Computed values

According to GGA-PBEsol, trigonal Zn6S3SeTe2 in P3m1 has a Hill-averaged shear modulus GH of 28.63 GPa, an E_VRH of 74.65 GPa, a second-order elastic constant C11 of 103.7 GPa, a second-order elastic constant C12 of 45.92 GPa and a second-order elastic constant C13 of 37.47 GPa.
At the HSE level, scheelite-type ZrGeO4 (-1.5% (001) biaxial strain) shows a calculated Eg of 5.98 eV.